Computed values

InBN2 [P-4m2], -0.75% biaxial strain in the (110) plane by TPSSh => computed energy gap 1.49 eV
ScHfZr3 intermetallic [No. 8] by optB86b-vdW => computed energy gap 0.00 eV